Computed values

Compound, System, Method, Remark, net Bader charge of the reacting S atom at the TS [e], net Bader charge of the reacting Ru atom at the TS [e], net Bader charge of the reacting C atom at the TS [e]
clean TiN (100) facet, "reaction [CH3S]* + Ru(tmm)(CO)3 → [CH3S]Ru(tmm)(CO)2* + CO (Ru(tmm)(CO)3 = tricarbonyl(trimethylenemethane)ruthenium) at a full inhibitor layer of methanethiol (bound by MeSH → CH3S* + ½ H2; 6.2 per nm²), less one molecule per cell,, lateral cell area: 1.78 nm²", r2SCAN+rVV10, an unconfirmed saddle, -0.46, 0.84, 1.04